BH2OCH(CH2N(CH3)2)(CH3) adsorbed on the Cu(111) surface / rev-vdW-DF2 / minimum adsorbate–surface B–Cu distance: 2.20 Å / minimum adsorbate–surface H–Cu distance: 1.74 Å / maximum B–H bond distance in the adsorbate: 1.28 Å / r(B–O) within the adsorbate: 1.40 Å / r(O–C) within the adsorbate: 1.43 Å / r(C–C) within the adsorbate: 1.52 Å